crystal	space group	system	functional	remark	surface energy [J/m2]
Sm3La	P63/mmc	(20-21) surface	r2SCAN	-	0.8
Rh2Sc3Y2	C2/m	(100) surface	r2SCAN	-	1.1
TiZrHf6	P-6m2	(30-31) surface	r2SCAN	-	2.0
InLu2	P63/mmc	(11-20) surface	r2SCAN	-	1.0
VNb9O25	I-4	(100) surface	r2SCAN	-	0.9
GaBa3O	Pm-3m	(211) surface	r2SCAN	-	0.5
La5Te5S2	C2/m	(101) surface	r²SCAN+rVV10	-	0.6
CrPb2O5	C2/m	(11-1) surface, no spin	r2SCAN	-	0.3
Cs6SI4	R-3c	(11-20) surface	r²SCAN+rVV10	-	0.1
BaGeTeO6	P312	(11-22) surface	r²SCAN+rVV10	-	1.0
AlLaBaO4	P212121	(012) surface	r2SCAN	-	1.1
CdGeO3 ilmenite	-	(10-11) surface	r²SCAN+rVV10	-	1.2
Ga2Ca5As6	Pbam	(041) surface	r²SCAN+rVV10	-	0.9
GaPt4Ni4	I4/mmm	(110) surface	r2SCAN	-	2.0
Nb5Se2	I4/mmm	(001) surface	vdW-DF3-opt2	-	0.3
Sc2Ge	Pnma	(112) surface	r²SCAN+rVV10	-	1.7
ZnCd3S4	P-43m	(110) surface	r2SCAN	-	0.5
SnZnAg2S4	I-4	(101) surface	r²SCAN+rVV10	may be polar	0.6
MoY3O6	R-3	(21-34) surface	r2SCAN	-	1.4
Ca3SrO4	I4/mmm	(001) surface	r2SCAN	-	0.7
ZnS	P63mc	(11-22) surface	r²SCAN+rVV10	-	0.8
Zr9Hf3O4	R32	(10-14) surface	r2SCAN	-	2.1
RuV2	I4/mmm	(103) surface	r2SCAN	-	3.0
Ca3MgTe4	Cmmm	(010) surface	r2SCAN	-	0.3
perovskite FeCaO3	Pnma	(100) surface	r2SCAN	-	1.0
HfSe2S	P21/m	(10-2) surface	r2SCAN	-	0.1
CdPt2Gd2	P4/mbm	(221) surface	r2SCAN	-	1.2
chalcopyrite InCuTe2	-	(102) surface	r2SCAN	-	0.4
IrRh3	Pm-3m	(110) surface	r2SCAN	-	2.8
Al3ZnHf2	P63/mmc	(10-10) surface	r2SCAN	-	1.9
Ga11ZnHf4	P4mm	(001) surface	r2SCAN	-	1.3
Zn6Au4Y	P-6m2	(10-10) surface	r2SCAN	-	1.1